| Compound | Space group | System | Method | Remark | Result |
|---|---|---|---|---|---|
| α-Al2O3 | R-3c | C on Al's site next to C on Al's site, charge +2 | r2SCAN meta-GGA | such values missed their lab check, which had only other elements | initial-state ΔBE(Al 2p) vs. defect-free crystal (single atom at r = 4.5 Å from defect center) 0.78 eV; initial-state contribution to the Al 2p XPS binding-energy shift from the pristine crystal, averaged over 2 atoms 4.6 Å from the defect centre 0.90 eV |
| wurtzite AlN | P6$_3$mc | point defect As$_{\mathrm{N}}$, in the q = 0 charge state | r2SCAN meta-GGA | such values missed their lab check, which had only other elements | initial-state contribution to the Al 2p XPS binding-energy shift from the pristine crystal, averaged over 3 atoms 2.2 Å from the defect centre -0.23 eV; initial-state ΔBE(Al 2p) vs. defect-free crystal (single atom at r = 2.3 Å from defect center) -0.05 eV; initial-state ΔBE(Al 2p) vs. defect-free crystal (single atom at r = 3.1 Å from defect center) 0.34 eV |